Simulation summary

formula & space group & case & functional & remark & result \\
\hline
O vacancy near the interfaces of ZrO2 over SiO2 on Si(001) & - & d = 3.7 Å on the amorphous ZrO2 side of interface 3 (second SiO2/ZrO2 interface), coordinated by 3 Zr & r²SCAN & one site in one model; a metastable level in HSE06; the same calculation in HSE06 missed its lab check & Et − Ev (+1/0), Si 0.35 eV \\
titanium disilicide & No. 63 & W_Ti center & optB86b-vdW on r²SCAN geometries & not checked against measurements & W impurity formation energy, referenced to bulk W and bulk Ti 1.85 eV \\
amorphous Hf2Si2O5N2 & - & one N2 molecule, at one cell's lowest site, centred 3.06 Å from the nearest atom of the undisturbed glass, closest contact N to Hf 2.63 Å, at rest & r²SCAN+rVV10 & a learned potential made the glass & harmonic vibrational frequency of the guest's highest mode with the glass atoms frozen 2490 cm^-1; rigid-host harmonic frequency ω of guest mode 2 (in descending order of frequency) 210 cm^-1; 3rd largest harmonic wavenumber of the guest species with the host immobilized 180 cm^-1; 4th highest harmonic frequency of the guest (host atoms fixed) 130 cm^-1; 5th highest harmonic frequency of the guest (host atoms fixed) 120 cm^-1; 6th highest harmonic frequency of the guest (host atoms fixed) 90 cm^-1 \\
gaseous Mo(NtBu)2Cl & - & name: bis(tert-butylimido)chloromolybdenum & G0W0@ωB97X-D3(BJ)//ωB97X-D3(BJ) & not checked against measurements & BE of occupied level 19 (levels counted from the highest, degeneracies grouped) 26.8 eV \\
N at a subsurface interstitial site of FM Co(0001) & - & least strongly bound atom of the N adlayer (4.2 nm⁻², 2 per cell), lowest-energy site at a depth of up to 2.15 Å, other adatoms remaining on the surface & rev-vdW-DF2 & - & height h of N above the top atoms of the bare surface -0.80 Å; nearest-neighbor N–Co distance 1.80 Å; distance from N to its nearest N neighbor in the adlayer 3.60 Å; Bader charge on N -1.09 e; net change in the slab magnetic moment -3.6 Bohr magnetons \\
wurtzite AlN & P63mc & Ge on Al's site next to O on N's site, charge -2, atom: O with 3 Al at 1.78 to 1.80 Å, part of the defect & PBEsol ΔSCF on r²SCAN geometries & such values missed their lab check & O 1s core-level binding energy shift relative to substitutional O on the N site in charge state +1 -2.96 eV \\
Cl abstraction by adsorbed Al(N(CH3)2)2 from CuCl* to form Al(N(CH3)2)2Cl* and Cu* over θ phase CuAl2(101) terminated by Al and Cu & - & - & rev-vdW-DF2 & this method missed its lab check & energy barrier measured from the isolated adsorbed reactants 0.16 eV \\
hydroxylated (101) face of α-cristobalite SiO2 with 4.9 OH nm⁻² present as single silanols & - & band of the symmetric C-H stretch of CH3 bonded to Si (3 modes per cell) at the reacting site before the step O-SiMe3* + SiH2Cl2 → O-SiH2Cl* + SiMe3Cl (earlier: SiMe3(NMe2) binds at O-H and loses NMe2 as HNMe2), 1.6 nm² surface cell & r²SCAN+rVV10 & such values missed their lab check in r2SCAN+rVV10 & harmonic band position averaged over modes with intensities as weights 3008 cm^-1; ν_anh (Morse estimate) 2882 cm^-1; harmonic vibrational frequency upon H-to-D isotopic substitution 2162 cm^-1 \\
CHOH/Ru(10-15) with 1.8 acac nm⁻² preadsorbed & - & 1.69 nm² cell, acac: acetylacetonate & rev-vdW-DF2 & - & d_min(C–Ru), adsorbate C to surface Ru 2.05 Å; C–H bond length in the adsorbate 1.11 Å; C–O bond length in the adsorbate 1.39 Å; O–H bond length in the adsorbate 0.99 Å \\
the reaction SiH3Cl* → SiH2Cl* + H* on Si-terminated NbSi2(10-12) precovered with 13.7 Si per nm² & - & 1.53 nm² cell & harmonic transition-state theory on r²SCAN+rVV10//rev-vdW-DF2 & the same calculation in rev-vdW-DF2 missed its lab check on clean surfaces' barriers; the layer has a lower arrangement that the search missed & 200 °C forward rate constant, log10(k/s⁻¹) 6.8; 300 °C forward rate constant, log10(k/s⁻¹) 7.6; 400 °C forward rate constant, log10(k/s⁻¹) 8.1; log10 of the reactive sticking probability at 300 °C -4.3 \\
GaAs & F-43m & Au on Ga's site at the As core of the Frank partial of vacancy type, Burgers vector 1/3⟨111⟩, line along ⟨110⟩, fault plane (111), lowest core structure found, one defect per 16.0 Å of line & HSE06 on r²SCAN geometries & not checked against measurements & most stable charge state at the dislocation core with the Fermi level at mid-gap 0.00 e; equilibrium charge state q in the bulk for EF = E_VBM + Eg/2 -1 e; Fermi level above the bulk VBM at which the defect at the core changes between charge states 0 and -2 1.14 eV; charge transition level ε(+1/0) in the bulk, relative to the VBM 0.02 eV; charge transition level ε(0/-1) in the bulk, relative to the VBM 0.36 eV; charge transition level ε(-1/-2) in the bulk, relative to the VBM 0.70 eV \\
columbium carbide & No. 225 & Bi_Nb center & PBEsol on r²SCAN geometries & not checked against measurements; the ideal crystal is unstable in this method & Bi impurity formation energy, referenced to bulk Bi and bulk Nb 7.42 eV \\
cubic indium monophosphide & No. 216 & Va_P-H_i complex, charge 0, C2v symmetry, local vibrational mode: the highest of 3, an asymmetric In-H-In stretch & r²SCAN & the cell may be too small; may depend on the cell's size and k-points; rough, as the stretch pulls hard on its neighbours & harmonic wavenumber ν̃ 932 cm^-1; harmonic LVM frequency ω after D-for-H substitution at the defect 663 cm^-1 \\
porous organosilicate glass (SiCOH) with two methyl groups to three Si (modelled as Si27C18O45H54) & - & reaction Si-O + CH3OH → Si-OCH3 + H-O of one molecule with one Si-O bond, at one 1.62 Å bond picked as typical, with the attacked Si bonded to 3 O and 1 C, and the leaving O to 2 Si at an angle of 139° to the bond & r²SCAN on r²SCAN+rVV10 geometries & barely checked against measurements; the glass is a bond-switching model; probably about 0.2 eV too low, to judge by coupled cluster on molecules & TS energy (relative to the isolated molecule and bare glass) 1.72 eV; activation energy relative to the molecule's lowest-energy state next to the bond 1.92 eV \\
(001)-oriented polar orthorhombic ZrO2 (space group Pca2_1) between short-circuited (110)-oriented tungsten electrodes & - & 8 cation planes thick, bcc W strained to fit the film, abrupt single-domain model, polarization counted from cubic fluorite, with 1/2 N added for each outermost cation at its top interface, polarized away from the top interface & PBEsol on r²SCAN+rVV10 geometries & the same calculation in HSE06 missed its lab check & φBn at the interface where P points from the electrode into the film 1.23 eV; φBn at the interface where P points from the film into the electrode 1.61 eV; hole Schottky barrier height with polarization pointing away from the interface 2.62 eV; hole SBH at the interface on the head side of the polarization vector 2.24 eV \\
amorphous InGaZnO_x (In/Ga/Zn molar ratio 5/1/6) & - & O atom (neighbours In at 2.09 Å (which has 5 O), Zn at 2.15 Å (4 O), Zn at 2.16 Å (5 O), In at 2.26 Å (6 O)), defect-free, melt-quenched sample 5, broadened by 1 eV, energy scale aligned to the experimental peak of ZnO & r²SCAN with a full core hole & such values missed their lab check; a learned potential made the glass & leading-edge position of the O K-edge XAS at σ_abs = 0.25 Mb 530.86 eV; absorption-weighted mean photon energy ⟨E⟩ at the O K edge from 528 to 548 eV 538.12 eV; O K-edge XAS peak position (1st of 4 peaks) 533.5 eV; E_peak (O K-edge XAS, 2nd of 4 peaks) 538.1 eV; O K-edge absorption peak energy (3rd of 4 peaks) 540.0 eV; energy of the 4th of 4 peaks in the oxygen K-edge X-ray absorption spectrum 544.0 eV \\
β-gallium sesquioxide & No. 12 & Li_Ga-N_O complex, charge 0, spin 1/2, on the O site with 3 Ga at a mean 1.91 Å and the Ga site with 6 O at a mean 2.00 Å, about C1 symmetry, nucleus: N with 1 O at 1.36 Å and 2 Ga at 1.94 to 2.11 Å, part of the defect and with the most spin & HSE06 & - & p-projected spin magnetization within the atom's PAW sphere 0.493 electrons \\
gaseous Hf(NH2)(NMe2) & - & name: amido(dimethylamido)hafnium & binary-encounter-Bethe (BEB) theory on G0W0 levels//ωB97X-D3(BJ) & not checked against measurements & total electron-impact ionization cross section at 8 eV 1.17 Å²; total electron-impact ionization cross section at 10 eV 2.48 Å²; total electron-impact ionization cross section at 12 eV 3.91 Å²; total electron-impact ionization cross section at 15 eV 6.04 Å²; total electron-impact ionization cross section at 20 eV 9.71 Å²; total electron-impact ionization cross section at 30 eV 14.4 Å² \\
reaction Al(C2H5)2(dmap)* → Al(C2H5)2* + dmap* on Al/Cu-terminated η2-CuAl(001) (axes b < c < a) & - & dmap: 1-dimethylamino-2-propoxide & harmonic transition-state theory on r²SCAN+rVV10//rev-vdW-DF2 & the same calculation in rev-vdW-DF2 missed its lab check on barriers; no saddle was found on the path & 200 °C forward rate constant, log10(k/s⁻¹) 3.9; 300 °C forward rate constant, log10(k/s⁻¹) 5.9; 400 °C forward rate constant, log10(k/s⁻¹) 7.2; log₁₀(k_−1/s⁻¹), reverse step, per site with θ = 1 for each reacting adsorbate, T = 300 °C 9.7; log10 of the reactive sticking probability at 300 °C 0.0 \\
carborundum & No. 216 & Ta on Si's site at the perfect screw dislocation, Burgers vector 1/2⟨110⟩, line along ⟨110⟩, core structure: glide set, reconstructed with a double period, one defect per 12.3 Å of line & HSE06 on r²SCAN geometries & the same calculation in r2SCAN missed its lab check in Si & segregation energy to the dislocation with EF at VBM + 0.49 eV, sign chosen so that positive means attraction 1.23 eV; segregation energy to the dislocation with EF at VBM + 2.23 eV, sign chosen so that positive means attraction 1.49 eV \\
wurtzite indium mononitride & - & Li_i center & HSE06 + a hydrogenic model with r²SCAN's band mass & an unsure finite-size correction; a lower state may be missing; this method missed its lab check & (+/0) donor level above the valence band 0.68 eV; (+/0) donor level below the conduction band 0.00 eV \\
amorphous InGaZnO_x (In/Ga/Zn molar ratio 1/4/1) & - & In atom (bonded to 6 O; 3.58 Å from the defect) at an O vacancy (charge 0; the missing O was bonded to 1 In and 2 Ga; nearest metals Ga at 1.3 Å, In at 1.9 Å, Ga at 2.0 Å, Zn at 3.3 Å and Ga at 3.4 Å) & r²SCAN & such values missed their lab check, which had only other elements; a learned potential made the glass & ¹¹⁵In nuclear quadrupole coupling constant (C_Q) 174 MHz; asymmetry ηQ of the quadrupole coupling tensor 0.36 \\
second transition state in the aqueous cleavage of the Si-O bond of Si(OH)3-OC(O)CH3 (a cluster model of deposited SiO2) by HF with H3O⁺ & - & 3 further explicit waters, etchant at 1 mol/L, its parts already together, associative path; at this point: Si-O breaks & B3LYP-D4/C-PCM & - & d(Si–O) for the bond to the leaving group 2.191 Å; imaginary-mode frequency νi (magnitude) 116 cm^-1 \\
monoclinic hafnium(IV) oxide & No. 14 & Sr_Hf-Va_O complex, charge -1, spin 1/2, on the O site with 3 Hf at a mean 2.08 Å, about C1 symmetry, nucleus: Hf with 7 O at 2.03 to 2.25 Å, 3.52 Å from the atom with the most spin & DD-PBE0 on HSE06 geometries & - & local spin population from Voronoi analysis 0.006 electrons \\